Computed values

Task: estimate the r2SCAN result for pyrochlore Ca2Sb2O7.
Answer: formation energy -2.33 eV/atom

Q: What does r2SCAN+rVV10 give for K3SrCd2Cl9 (space group P-3m1)?
A: The formation energy is -2.02 eV/atom.

Q: What does r2SCAN give for Tb2CoGe2 (space group C2/m)?
A: The formation energy is -0.77 eV/atom.

Task: estimate the r2SCAN+rVV10 result for Rb2Na2BaBi2 (space group R-3m, no. 166).
Answer: formation energy -0.68 eV/atom

Q: What does r2SCAN give for LaVAs3 (space group Pbcm, no. 57)?
A: The formation energy is -0.94 eV/atom.

Q: What does r2SCAN give for PdCuAg (space group I4mm)?
A: The formation energy is -0.05 eV/atom.

Q: What does r2SCAN give for Tb2Mg3Ni2 (space group Cmmm, no. 65)?
A: The formation energy is -0.27 eV/atom.

Task: estimate the r2SCAN result for TaNiSi (space group P21/m).
Answer: formation energy -0.67 eV/atom

Q: What does r2SCAN+U give for RbUF5 (space group P21/c)?
A: The formation energy is -3.81 eV/atom.

Q: What does r2SCAN+rVV10 give for MgGa2Te4 (space group I-42m)?
A: The formation energy is -0.55 eV/atom.

Q: What does r2SCAN give for Ni3RhPt4 (space group I4/mmm, no. 139)?
A: The formation energy is -0.10 eV/atom.

Task: estimate the r2SCAN result for FeRh4ZnAl2 (space group P4/mmm).
Answer: formation energy -0.80 eV/atom